crystal, symmetry, theory, result
L21 GaTaCo2, -, DFT-r2SCAN, volumetric mass density 11.87 g cm⁻³; ΔE vs. competing phases -112 meV per atom; E_coh per atom 5.40 eV atom⁻¹; density of states at the Fermi energy 0.18 per eV per atom
V2PbO7, P-31c, DFT-r2SCAN, volume per atom 18 Å³ per atom